Simulation summary

Q: What does r2SCAN meta-GGA give for MgPbBeSnTe<sub>4</sub> in P2/m?
A: The average nearest-neighbor distance at the 6-coordinate Be site is 2.817 angstrom.